Calculated properties

compound & system & functional & remark & result \\
\hline
low-density a-InGaZnO$_4$ (ρ = 5.53 g/cm³) & Zn atom (neighbours O at 1.94, 1.95, 2.02 and 2.06 Å; nearest metal Ga at 3.03 Å; 3.72 Å from the defect) at an O vacancy holding one H (charge 0; as H on metal; the missing O was bonded to 4 In; nearest metals In at 2.2 Å, In at 2.3 Å, In at 2.6 Å, In at 2.7 Å and Ga at 3.6 Å) & LAK on r2SCAN geometries & a learned potential made the glass; this form is never the stable one in HSE06 & net s spin on the atom (in its PAW sphere) 0.003 electrons; net p spin on the atom (in its PAW sphere) 0.003 electrons; net d spin on the atom (in its PAW sphere) 0.002 electrons \\
amorphous InGaZnO_x (In/Ga/Zn molar ratio 2/3/1) & O atom (neighbours Ga at 1.83 Å (which has 3 O), Ga at 1.88 Å (4 O), In at 2.47 Å (6 O); 3.23 Å from the defect) at an O vacancy (charge +1; the missing O was bonded to 1 In and 2 Ga; nearest metals Ga at 1.8 Å, In at 2.0 Å, Ga at 2.2 Å, Zn at 3.0 Å and In at 3.2 Å) & LAK on r2SCAN geometries & a learned potential made the glass; this form is never the stable one in HSE06 & net s spin on the atom (in its PAW sphere) 0.005 electrons; net p spin on the atom (in its PAW sphere) 0.053 electrons \\
amorphous In-Ga-Zn oxide (In:Ga:Zn = 1:3:6) & O atom (neighbours Zn at 1.96 Å (which has 3 O), Zn at 2.05 Å (4 O), In at 2.19 Å (5 O), In at 2.26 Å (5 O); 2.94 Å from the defect) at an O vacancy holding one H (charge 0; as H on metal; the missing O was bonded to 1 Ga and 3 Zn; nearest metals Zn at 1.5 Å, Zn at 1.9 Å, Zn at 2.3 Å, Ga at 2.5 Å and In at 3.6 Å) & LAK on r2SCAN geometries & a learned potential made the glass; it may ionize in a larger cell; this form is never the stable one in HSE06 & net s spin on the atom (in its PAW sphere) 0.005 electrons; net p spin on the atom (in its PAW sphere) 0.040 electrons \\